DFT results

Calculations on one impact of a neutral 50 eV Ar atom on adsorbate-free Mo(110) (incident perpendicular to a 0 K slab, targeted 0.1 Å from the middle of the widest opening between the top atoms, undeflected path passing 1.56 Å from one top Mo atom and 1.72 Å from another, depths positive below and negative above the uppermost host atom) with r²SCAN molecular dynamics (remark: one trajectory, not a mean) yield a kinetic energy of the target slab 0.8 fs into the simulation of 0.00 eV, a kinetic energy of the target slab 5 fs into the simulation of 0.00 eV, a kinetic energy of the target slab 9.2 fs into the simulation of 0.00 eV, a kinetic energy of the target slab 13.4 fs into the simulation of 0.00 eV, a kinetic energy of the target slab 17.7 fs into the simulation of 0.04 eV and a kinetic energy of the target slab 22.4 fs into the simulation of 0.67 eV.